When the Ge_Ru^{0} defect in Co3 Ge3 Ru1 Si1 (space group No. 146) (periodic cell with 32 atoms) is calculated with DFT-PBEsol, the avg. 1NN radial relaxation around the defect (+ outward, − inward) is 0.000 angstrom and the max. displacement of host atoms is 0.193 angstrom.
We ran DFT (r2SCAN) on the Hg_B defect in B1 C4 Cu1 N4 (space group No. 215) (sublattice concentration 1/4) and found that its calculated widest band gap in the vicinity of the Fermi level is 3.126 eV and its calculated gap between the highest occupied and lowest unoccupied levels is 0.000 eV.
We ran TM on the (11-20) surface of HfSnS2 (space group R-3m) (13.9 Å film) and found that its electronic density of states near the Fermi level (within about 0.2 eV) is 0.485 states/eV per atom.
We ran DFT (r2SCAN) on W substituting for Nb in 2H-NbSe2 (space group P63/mmc) (1 in 8) and found that its electronic density of states near the Fermi level (within about 0.4 eV) is 0.606 states/eV per atom.
When As10 Au3 Ba6 Cu9 Zn2 (space group No. 1) (mid pair) is calculated with SG4 (remark: doubtful: it includes the strain energy of another functional's geometry), the pair interaction energy (negative = attractive) is 0.353 eV.
We ran hybrid DFT (HSE06) on the As_O defect (6-fold site) in Ca1 Cd2 Cs2 O4 (space group No. 12) (sublattice concentration 1/12) and found that its ΔE_sub is 3.80 eV.
We ran DFT (r2SCAN) on Mg1 Mn1 Si1(100) surface (space group No. 129) (thickness t = 5.7 Å) (remark: doubtful) and found that its surface formation energy is 1.36 J m-2.
We ran DFT-PBEsol on the V_Co^{0} defect in B2 Co3 Tb1 (space group No. 191) (periodic cell with 36 atoms) and found that its avg. 1NN radial relaxation around the defect (+ outward, − inward) is -0.002 angstrom and its max. displacement of host atoms is 0.044 angstrom.